Simulation summary

At the PBE0-D3(BJ) on r2SCAN+rVV10 geometries level, the reaction Mg-O + H2 → Mg-H + H-O of one molecule with one Mg-O bond in vitreous MgSiO3 (at one 2.02 Å bond picked for a low product, with the attacked Mg bonded to 5 O, and the leaving O to 1 Si and 2 Mg at angles of 91° and 137° to the bond) (remark: barely checked against measurements; a learned potential made the glass; other bonds change too; probably about 0.2 eV too low, to judge by coupled cluster on molecules; the search is unsure in glasses with a metal; counted from a lower form of the glass) shows a transition-state energy relative to the gas-phase molecule and pristine glass of 2.18 eV.